Calculated properties

InCrF6 (C2/m) / r2SCAN+U+rVV10 / Curie temperature: 2.6 K / mean field temperature: 4.6 K / Curie Weiss temperature: 4.6 K / magnon bandwidth: 1.9 meV / spin wave stiffness: 1.8 meV Å² / exchange stiffness: 0.02 pJ/m
orthorhombic ordered Ba<sub>0.5</sub>Sr<sub>0.5</sub>In (Pmm2, #25) / DFT (r2SCAN) / states at the Fermi level: 0.46 per eV per atom
tetragonal LaMg<sub>2</sub>Ga<sub>2</sub> (I4/mmm, #139) / DFT (r2SCAN) / plasma frequency: 3.74 eV / rms Fermi velocity: 6.20 ×10⁵ m/s / resistivity times mean free path: 23.4 ×10⁻¹⁶ Ω m² / lowest plasma frequency: 3.15 eV / highest plasma frequency: 4.01 eV / resistivity times mean free path along best axis: 22.3 ×10⁻¹⁶ Ω m²
Cu2InAl3 (P-4m2) / DFT (r2SCAN) / mean Bader charge (Cu): -2.12 e / mean Bader charge (In): 0.06 e / mean Bader charge (Al): 1.40 e